Simulation summary

According to r2SCAN on r2SCAN+rVV10 geometries, a surface Al atom (bonded to 3 O, and to S of the adsorbate; 1.7 Å below the adsorbate-free surface's top heavy atom) beside reacted atomic S (turned into HOS (with OH from the slab, on Al)) on a-Al2O3 (7.2 OH/nm²) (adsorbed at an areal density of 0.90/nm²) (remark: one small patch, and a learned potential made the glass; the surface is metastable, as it has a lower form; other products may be lower) has a Bader charge on Al in the ground state of 2.43 e and a QTAIM charge of Al in the presence of the core hole, including the hole's charge of 2.68 e.